1. hexagonal YFe$_3$Co$_2$ (P6/mmm, No. 191): r²SCAN interband ε2 (3 eV) 16, interband ε2 (5 eV) 6.9